Computed values

Within r2SCAN-D4//ωB97X-D3(BJ), the gas-phase dissociation Mn(NH2)(CO)3 → Mn(CO)3 + NH2 (remark: not checked against measurements; the double hybrid and the other functionals disagree) is found to have a bond strength (BDE, 0 K) of 3.43 eV.

the dissociation step SiH₃N(CH₃)₂(a) → N(CH₃)₂(a) + SiH₃(a) on the Si-terminated NiSi₂(111) slab with extra Si preadsorbed at an areal density of 15.6 nm⁻² (supercell area of 1.15 nm²) was studied in rev-vdW-DF2 (remark: the surface itself rearranges; the layer rearranges into a lower form than its reference), where its N-Si bond length in the transition state (breaking bond) equals 2.04 Å, its magnitude of the TS imaginary frequency with the slab atoms held fixed equals 257 cm^-1, its net Bader charge on the adsorbate in the activated complex equals -0.33 e and its ZPVE correction to the forward barrier height equals -0.04 eV.

An O atom (of a hydroxyl; neighbours Ga at 1.91 Å (which has 4 O), Ga at 2.12 Å (5 O); H at 0.967 Å; 0.97 Å from the defect) at interstitial H (charge -1; as a hydroxyl; nearest metals Ga at 2.6 Å, Ga at 2.7 Å, In at 2.9 Å, Ga at 3.0 Å and Ga at 3.4 Å) in a-InGaZnO₄ was studied in LAK on r2SCAN geometries (remark: such values missed their lab check; a learned potential made the glass; metals trap two of the electrons, and in HSE06 such forms are almost never as stable as charge +1; includes a lasting rearrangement of the glass), where its oxygen-17 quadrupolar coupling C_Q equals -7.01 MHz and its quadrupolar asymmetry parameter ηQ equals 0.63.

A surface O atom (bonded to N of the adsorbate; 2.0 Å above the adsorbate-free surface's top heavy atom) beside reacted NF3 (split into NO (with O from the slab, with no bond to the surface) and 3 × F (on Ga)) on bare β-Ga₂O₃ (010) surface (at a coverage of 0.73/nm²) was studied in HSE06 ΔSCF on r2SCAN+rVV10 geometries (remark: its lab check passed, but had no case like this; the surface is metastable, as it has a lower form; other products may be lower; less sure, as electrons probably drifted into a level that the hole pulls down), where its O 1s BE (vs. E_vac of the adsorbate-free surface, one-point calibration to experiment) equals 541.48 eV and its O 1s binding energy shift relative to the substrate peak equals 5.19 eV.

An O atom (bonded to 1 In and 3 Zn; to 2 In and 3 Zn without the defect; 2.66 Å from the defect) at an O vacancy holding one H (charge +1; as H on metal; the missing O was bonded to 4 Zn; nearest metals Zn at 1.9 Å, Zn at 1.9 Å, Zn at 2.1 Å, Zn at 2.6 Å and Zn at 3.2 Å) in amorphous In-Zn oxide (In:Zn = 1:5) was studied in r2SCAN (remark: not checked against measurements; a learned potential made the glass; without the cell's charged background, about 0.2 eV higher per unit of positive charge; with the core hole its sign may differ), where its initial-state ΔBE(O 1s) vs. the O mean in the defect-free film equals 0.21 eV and its ΔEB(O 1s, initial state) with respect to the same site in the defect-free cell equals 0.17 eV.

Within HSE06//r2SCAN+rVV10, initially bare wurtzite ZnO(101̄0) with 1.5 O/nm² each replaced by 2 Br (1.34 nm² supercell) (remark: a rebuilt layer, which a real surface needn't reach) is found to have a vacuum-level shift ΔE_vac from the unmodified surface, with the slab-interior potential as reference of 0.10 eV.

Within transition-state theory on rev-vdW-DF2 on r2SCAN+rVV10 geometries, one N2 molecule in Zr₂Al₂O₇ (amorphous) (remark: not checked against measurements; a learned potential made the glass; for the intact gas, which may also react with the glass; uncertain by an order of magnitude or more; a real film may be far more permeable; in some cells the gas is partly an ion, which semilocal DFT favours, or one of the path's saddles is unconfirmed, so the barrier may be too low, or a lower path may be missing, or the barrier is only a lower bound for its path) is found to have a log10 of the permeability coefficient in mol/(m·s·Pa) at infinite dilution and 25 °C, median over 5 simulation cells of -99.6, a log10 of the permeability coefficient in mol/(m·s·Pa) at infinite dilution and 200 °C, median over 5 simulation cells of -68.6 and a log10 of the permeability coefficient in mol/(m·s·Pa) at infinite dilution and 400 °C, median over 5 simulation cells of -52.9.

Within RPBE//rev-vdW-DF2, the reaction SiBr3N(CH3)2* → N(CH3)2* + SiBr3* on Si-terminated ZrSi2(021) (axes c < a < b) (remark: not checked against measurements) is found to have a reaction energy with each species adsorbed separately of -0.94 eV.

Within B3LYP-D4/C-PCM, Si–Ge bond cleavage in Si(GeH₃)(OH)F-GeH₃ (a cluster model of SiGe) by HF₂⁻ in aqueous solution (microsolvated by 3 extra waters, 1 mol/L etchant, associative route) (remark: this method missed its lab check; the vibrations don't confirm a saddle; ωB97M-V's barriers for Ge and SiGe are far above those from measured etch rates) is found to have a rise in G at 25 °C evaluated between the same two points as the ωB97M-V barrier of 58.2 kJ/mol.

Al_C in 4H-silicon carbide (at the k site of C, total magnetic moment 1 μ_B for q = +4 and 2 μ_B for q = +3) was studied in HISS (remark: it has rearranged away from the named sites; the spin is unsure; one vibration describes it poorly; an unsure charge correction; such barriers missed their lab check, and real ones can be far lower), where its Marcus activation energy for electron capture by the defect in charge state +4 equals 0.87 eV, its classical barrier for hole capture at charge state +3 (configuration-coordinate diagram) equals 0.14 eV and its hole capture barrier from Marcus theory (initial charge state +3) equals 0.03 eV.

Within harmonic transition-state theory on optB88-vdW//rev-vdW-DF2, the reaction SiCl4* → SiCl3* + Cl* on Si-terminated PtSi(011) (axes b < a < c) precovered with 5.1 F per nm² (1.58 nm² cell) (remark: the same calculation in rev-vdW-DF2 missed its lab check on clean surfaces' barriers; the surface itself rearranges; the layer rearranges into a higher form than its reference, and a lower one may exist; may be too fast, as any rise to the separated fragments isn't counted) is found to have a base-10 logarithm of the forward reaction rate constant in s⁻¹ at 200 °C of -7.7, a base-10 logarithm of the forward reaction rate constant in s⁻¹ at 300 °C of -4.2, a base-10 logarithm of the forward reaction rate constant in s⁻¹ at 400 °C of -1.8 and a common logarithm of the reaction probability per surface collision from the gas phase at 300 °C, layer blocking not included of -15.9.

An O atom (bonded to 2 In and 2 Zn; 2.93 Å from the defect) at an O vacancy holding two H (charge +2; as one H on metal and a hydroxyl; the missing O was bonded to 4 In; nearest metals In at 2.1 Å, In at 2.3 Å, In at 2.3 Å, In at 2.7 Å and Zn at 3.7 Å) in amorphous In-Zn-O with In:Zn = 2:1 was studied in HSE06 on r2SCAN geometries (remark: such values missed their lab check; a learned potential made the glass), where its oxygen-17 quadrupolar coupling C_Q equals 4.33 MHz.